We ran r2SCAN+rVV10 on the band of the antisymmetric deformation of CH3 bonded to Si (mixed with the umbrella of CH3 bonded to N; 6 modes per cell) at the reacting site after the step SiMe3(NMe2) → SiMe3* + NMe2* on p(2×2) asymmetric-dimer phase of bare Si(100) (cell covering 1.2 square nanometres) (remark: the product may have lower forms) and found that its ω$_{harm}$ (intensity-weighted mean) is 1433 cm⁻¹ and its harmonic frequency ω of the deuterated analog (D for H) is 1034 cm⁻¹.
When a gain peak (mostly the O-H stretch of hydrogen-bonded OH bonded to Si) in the infrared difference spectrum (after less before, reacting groups only, field normal to the surface, 20 cm-1 line width) of the step O-H* + O-SiCl3* → (O)2SiCl2* + HCl (earlier: SiCl4 binds at O-H and loses Cl as HCl) on amorphous SiO$_2$ surface model (OH coverage = 4.1 nm⁻²) (cell covering 1.5 square nanometres) is calculated with r2SCAN+rVV10 (remark: such values missed their lab check in r2SCAN+rVV10; one small patch, and a learned potential made the glass; the product may have lower forms), the band position (harmonic approximation) is 3693 cm⁻¹.